Computed values

HSE06-D3(BJ)//r2SCAN+rVV10 gives (ethylcyclopentadienyl)(pyrrolyl)ruthenium adsorbed on amorphous Al₂O₃ with 7.2 OH/nm² (1.11 nm² of surface per supercell) (remark: not checked against measurements; one patch of a glass that a learned potential made; the slab has a lower form) a molecular adsorption energy (negative if bound) of -2.07 eV.